First-principles data

DFT (PBEsol) predicts that ordered PbS0.5Se0.5 (P4/mmm, #123) (under biaxial strain of +2.4% in the (001) plane, other dimensions fixed) has an energy relative to the unstrained cell of 13.28 meV/atom and a mean in-plane stress, positive in tension of 3.181 GPa.

GW (G0W0 from PBE) gives As2S3 (R-3m, #166) a computed band gap of 1.0 eV. As measured, As2S3 (phase not stated) has a band gap of 2.44 eV.